Computed values

crystal & case & theory & remark & Fermi level, counted upwards from the conduction band minimum, at which the ion takes two electrons and parts into a neutral O vacancy and a distant ion (charge +1) [eV] \\
\hline
Cl occupying the oxygen site in underdense a-InGaZnO4 (ρ = 4.75 g cm⁻³) & O site coordinated by one Ga (1.88 Å), one Zn (2.01 Å) and two In (2.26, 2.45 Å) in the pristine host & HSE06 hybrid DFT & a learned potential made the glass; not checked against measurements; one site in one model & -0.17 \\